Computed values

Ca4La4Sb3As (Amm2) by HSE06 -> calculated band gap 0.00 eV
Li2AuSb (F-43m, no. 216), uniaxial [110] strain of +1.5% by LAK -> calculated band gap 0.00 eV
Al4NP2Sb (Pm, no. 6), lattice parameters set to Ga4NP2Sb values by PBEsol -> calculated band gap 0.00 eV
SrPbCu2As2 (P-3m1), on the lattice of SrCaCu2As2 by SCAN -> calculated band gap 0.00 eV